Within r²SCAN, tetragonal AsPd5Sn [P4/mmm, No. 123] is found to have a modulus of rigidity of 40.1 GPa, an E of 111 GPa, a Poisson's ratio of 0.38, a mass density of 10.6 g cm⁻³, a bulk modulus B of 160 GPa and an elastic anisotropy index Aᵁ of 0.18.